Computed values

According to hybrid DFT (HSE06), Cr$_5$B$_3$ (No. 140) (at 12 gigapascals) has a density of states within about 0.4 eV of the Fermi energy of 0.500 states/eV per atom.
According to vdW-DF3-opt1, TaW$_2$ (No. 194) has a density of states within about 0.4 eV of the Fermi energy of 0.862 states/eV per atom.
According to hybrid DFT (HSE06), Co3CuSe4S4 (C2/m) has a density of states within about 0.4 eV of the Fermi energy of 0.250 states/eV per atom.
At the hybrid DFT (HSE06) level, Ba$_2$TiRuO$_6$ (No. 123) (P4/mmm ordering, 33% unlike pairs) shows a density of states within about 0.4 eV of the Fermi energy of 0.293 states/eV per atom.